Calculated properties

We ran r2SCAN+rVV10 with HSE06 band edges on Si on Hf's site in 1T-HfS2 in P-3m1 (with the pure elements as reservoirs) (remark: not checked against measurements) and found that its energy of defect formation with the Fermi level at the gap centre is 4.38 eV and its stable charge state q at midgap E_F is 0.00 e.

We ran transition-state theory on optB88-vdW//r2SCAN+rVV10 on the reaction [S]* + Zr(NMe2)4 → NMe2* + [S]Zr(NMe2)3* (Zr(NMe2)4 = tetrakis(dimethylamido)zirconium) at a full inhibitor layer of butanethiol (bound by BuSH → C4H9* + S* + ½ H2; 2.7 per nm²) on clean W(110) (surface cell area 1.48 nm², p = 10 Pa) (remark: not checked against measurements; from a constrained structure, not a true saddle; the product can fall back, so it assumes a further step that takes 1 s; with estimated vibrations) and found that its log10(r_net / s⁻¹) per site at 150 °C, competing reactions neglected is -12.2, its log10(r_net / s⁻¹) per site at 250 °C, competing reactions neglected is -13.8 and its log10(r_net / s⁻¹) per site at 350 °C, competing reactions neglected is -14.9.